Simulation summary

According to r²SCAN, La2PdCuSi2 [P-6m2] has an average Bader volume of La of 22.3 Å^3, an average Bader volume of Pd of 23.2 Å^3, an average Bader volume of Cu of 18.4 Å^3 and an average Bader volume of Si of 23.2 Å^3.